Computed values

Ta2NbC3 (Pmc21) / GGA-PBE / electronic density of states near the Fermi level (within about 0.4 eV) 0.445 states/eV per atom
V₂MoNbO₈ (Pmmm) / r²SCAN / electronic density of states near the Fermi level (within about 0.4 eV) 0.383 states/eV per atom / spin polarization near the Fermi level 71.86 % / largest local spin magnetic moment μ_spin 1.661 μ_B
Al₂TiCo₂Ni (P-4m2) / GGA-PBEsol / electronic density of states near the Fermi level (within about 0.4 eV) 0.937 states/eV per atom
Mo₃ZrTe₈ (Pm) / optB88-vdW / electronic density of states near the Fermi level (within about 0.4 eV) 0.535 states/eV per atom